First-principles data

When Li2AuCuCd4 (R3m) is calculated with PBE, the mass density is 8.375 g/cm3, the ⟨dNN⟩ is 2.773 Å, the unit-cell parameter a is 4.662 Å, the unit-cell parameter c is 22.88 Å and the avg. NN distance at the Cu site (14 neighbors) is 3.042 Å.
When α-Sn (Fd-3m) is calculated with LAK, the DOS(EF) is 0.018 states/eV per atom.
We ran r2SCAN on ordered Mg0.5Zn0.5O (R3m) and found that its electron effective mass m* is 0.28 m0.
When TiCrCo4 (F-43m) is calculated with MACE-MPA-0 (machine-learned potential) (remark: without LO-TO splitting), the ω_max(Γ) is 369 cm⁻¹.
When InBNSb (R3m) is calculated with vdW-DF-C09, the mean atomic volume is 17.5 Å³/atom.
When Li8HfO6 (R-3) (pressure: 6 GPa) is calculated with PBE, the computed E_gap is 5.71 eV.
When BaSrHf2O6 (P4/mmm) (on the lattice of BaSrTi2O6) is calculated with RPBE, the electron effective mass m* is 0.43 m0.
We ran PBEsol on SnGe (F-43m) and found that its Vickers hardness HV from an empirical formula is 4.658 GPa, its polycrystalline longitudinal sound velocity is 4.103 km/s, its polycrystalline shear wave velocity is 2.355 km/s and its ΘD (elastic) is 254.8 K.
We ran HSE06 on TiO2 (P42/nmc) (constrained to the HfO2 lattice) and found that its computed E_gap is 3.22 eV. Measurements on unstrained TiO2 (phase not stated) find a band gap of 3.05 eV (at T above 800 K).
When SrHfMo2P6 (Pma2) (+0.5% biaxial strain in the (001) plane) is calculated with PET-OMAD-S (machine-learned potential), the strain-induced change in total energy is 0.591 meV atom⁻¹ and the avg. in-plane stress (+ = tension) is 1.094 GPa.
We ran PBE on ordered Ge0.5Sn0.5O2 (Cmmm) (remark: doubtful) and found that its low-frequency dielectric constant is 14.6.
When hcp Pt (P63/mmc) is calculated with MEAM (force field), the G_Hill is 75.15 GPa, the isotropic Young's modulus in the Voigt–Reuss–Hill (VRH) scheme is 207.4 GPa, the elastic modulus C11 is 403.5 GPa, the elastic modulus C12 is 241.2 GPa, the elastic modulus C13 is 230.2 GPa and the elastic modulus C33 is 381.5 GPa. When Pt (Fm-3m) is measured, the Young's modulus is 170 GPa (polycrystal, wire). When Pt (fcc, Fm-3m) is measured, the shear modulus is 61 GPa.
We ran rigid-ion Morse (force field) on ordered Mg0.5Zn0.5SnO3 (R3) (+2% isotropic strain within the (11-20) plane) and found that its strain-induced change in total energy is 6.856 meV atom⁻¹ and its avg. in-plane stress (+ = tension) is 4.579 GPa.
We ran LAK on Ge (Ia-3) (remark: doubtful: it includes the strain energy of another functional's geometry) and found that its energy relative to the diamond cubic phase is 221.0 meV atom⁻¹.
We ran r2SCAN on diamond cubic Si (Fd-3m) and found that its G_Hill is 68.77 GPa, its isotropic Young's modulus in the Voigt–Reuss–Hill (VRH) scheme is 167.2 GPa, its elastic modulus C11 is 168.7 GPa, its elastic modulus C12 is 62.52 GPa and its elastic modulus C44 is 81.79 GPa. Measurements on Si (Fd-3m) find a shear modulus of 64.1 GPa, a Young's modulus of 161 GPa (polycrystal, polysilicon), a C11 of 165.64 GPa (single crystal, 298 K, pure, ultrasonic), a C12 of 63.9 GPa (diamond, 300 K) and a C44 of 79.6 GPa (single crystal, 298 K, adiabatic).
We ran HSE06@PBE on LiNbO3 (C2/m) (+1.6% uniaxial deformation along [100]) and found that its computed smallest valence-to-conduction band gap at the same k-point is 5.716 eV. In the lab, unstrained LiNbO3 (R3c) shows a smallest direct gap of 3.9 eV (single crystal, 298 K, direct transition).